Formula & Case & Method & Remark & Result \\
\hline
free-standing (100) slab of tetragonal (P42/nmc) Hf0.5Zr0.5O2 with 8 cation layers & hkl relative to a 3.6 Å × 3.6 Å × 5.2 Å cell, alternating Hf and Zr cation planes, each surface covered with 1 HF per 37 Å² cell & HSE06 on r2SCAN+rVV10 geometries & this method missed its lab check; it may have no barrier to the lower form; sensitive to the arrangement of H; only metastable; the k-mesh can miss a band edge & ionisation potential from the bulk valence band maximum averaged over the two faces 8.36 eV \\
substrate-free alpha-Al2O3 film (R-3c corundum) with (11-20) orientation and 6 layers of cations & hkl for a 4.8 × 4.8 × 13.0 Å cell, surface substitution of 1 × (2 N for 3 O) per 36 Å² cell per side & one-shot HSE06 on r2SCAN+rVV10 orbitals and geometries & not checked against measurements; the k-mesh can miss a band edge & ionization energy averaged over both surfaces 6.97 eV; depth of the conduction band minimum below the vacuum level, averaged over both faces 2.18 eV; theoretical band gap (counting any surface states) 4.79 eV \\